First-principles data

compound; symmetry; system; method; remark; result; observed
NbRuCa2O6; No. 14; -; HSE; -; computed minimum direct band gap 1.76 eV; -
Be5SeS4; No. 160; -; HSE06+D3; -; net spin moment 0.00 μB per atom; -
Ir5Th2Na2Si5; No. 123; -; r2SCAN+rVV10; -; net spin moment 0.00 μB per atom; -
HfBaSe3; No. 63; -; r2SCAN+rVV10; -; average volume per atom 27.0 Å³/atom; -
RbF·H2O; No. 8; -; r2SCAN+rVV10; -; "ρ 2.89 g cm⁻³; energy relative to competing phases 16 meV atom⁻¹; E_coh 3.67 eV/atom"; -
Al4Mn; No. 229; -; r²SCAN; -; B0 81 GPa; -
Bi2Se2S; No. 166; -; r2SCAN+rVV10; -; "ρ 7.20 g cm⁻³; energy relative to competing phases -1 meV atom⁻¹; E_coh 3.16 eV/atom"; -
HgZn2Be2S5; C2; P on S's site; the study of a defect (r2SCAN+rVV10, along one configuration coordinate); -; "acceptor emission bandwidth at RT 0.31 eV; Huang-Rhys factor of the defect 7.3"; -
Li31Zr16N31; Cm; -; r²SCAN; -; "modulus of rigidity 113 GPa; elastic modulus (E) 267 GPa"; -
Sr2TaVO6; I4/mmm; -; r2SCAN+U; -; average volume per atom 12.5 Å³/atom; -
Zr3CN2; I4/mmm; (001) surface, slab: large; RPBE; -; hydrogen adsorption energy calculated with the RPBE functional 0.40 eV; -
Ti3Cr2Tc2; R-3m; (11-20) surface; r²SCAN; -; E_surf 2.40 J/m²; -
DyOF; R-3m; -; r²SCAN; -; "ρ 8.40 g cm⁻³; energy relative to competing phases -34 meV atom⁻¹"; DyOF (phase not stated): density = 8.18 g/cm³
Ca3SbO (100) surface; No. 221; -; r²SCAN; -; E_surf 0.25 J/m²; -
SrBa3C6 (011) surface; No. 4; -; r2SCAN+rVV10; -; E_surf 0.63 J/m²; -
GaSiSe (10-15) surface; No. 186; -; r2SCAN+D4; may be polar; E_surf 0.97 J/m²; -
CaZr2N3; I4/mmm; -; GGA-PBEsol; -; net spin moment 0.00 μB per atom; -
Sn3CaF12; No. 4; -; r²SCAN; -; "modulus of rigidity 11 GPa; elastic modulus (E) 25 GPa"; -
double perovskite OsBa2NaO6; -; -; HSE; -; computed band gap Eg 1.12 eV; -
Be3Ni; No. 71; -; r²SCAN; -; formation energy from the elements -0.29 eV/atom; -
HfTi4Ni15; P4/m; -; r²SCAN; -; formation energy from the elements -0.45 eV/atom; -
Ge2Ta2O9; C2/c; -; DD-r2SCANH with spin-orbit coupling; -; energy by which the lowest direct gap exceeds the band gap with the DD-r2SCANH functional 0.34 eV; -
Ti2Bi2O7; No. 227; -; r2SCAN+U; -; average volume per atom 12.5 Å³/atom; -
Ru5Ba6CsO18; No. 164; -; r2SCAN+rVV10; the magnetic order is undecided; "maximum local magnetic moment 1.31 μ_B; volume magnetization μ0M 0.00 T; unsigned degree of spin polarisation at EF 0.00 %; energy change from FM to the most stable non-FM ordering -24.7 meV per magnetic atom"; -
Sc3Co; Pnma; -; r²SCAN; -; formation energy from the elements -0.13 eV/atom; -
Sn3Li2O7; No. 2; Sb_Sn defect; the study of a defect (r2SCAN+rVV10, against HSE06's band edges, with one trapped carrier's self-interaction removed); -; defect formation enthalpy at mid-gap EF under the growth conditions most favourable to the defect -0.70 eV; -
Pb2Ho2O7; Fd-3m; -; r²SCAN; 4f moments left out; net spin moment 0.00 μB per atom; -
V9Ni4O27; No. 1; -; r2SCAN+U; the magnetic order is undecided; net spin moment 0.17 μB per atom; -
Zr4BN; Imma; (110) surface; GGA-PBEsol; -; vacuum work function 3.68 eV; -
BaIrSi; P4/nmm; elements: metals; GGA-PBEsol; -; minimum site-exchange energy of two unlike atoms 3.93 eV; -
Hf3SeS; I4mm; -; r2SCAN+rVV10; -; formation energy from the elements -1.19 eV/atom; -
ScCuSr2O3Se; No. 129; -; r²SCAN; -; energy relative to competing phases -2 meV atom⁻¹; -